{"compound": "low-density non-crystalline InGaZnO4 (mass density 4.75 g/cm³)", "system": "O atom (bonded to 1 In, 1 Ga and 1 Zn; 3.16 Å from the defect) at an O vacancy holding one H (charge -1; as H on metal; the missing O was bonded to 2 In and 1 Zn; nearest metals In at 2.1 Å, In at 2.1 Å, Zn at 2.2 Å, Zn at 2.7 Å and Zn at 3.6 Å)", "method": "HSE06 on r2SCAN geometries", "remark": "such values missed their lab check; a learned potential made the glass; metals trap two of the electrons, and in HSE06 such forms are almost never as stable as charge +1", "¹⁷O C_Q [MHz]": 5.52}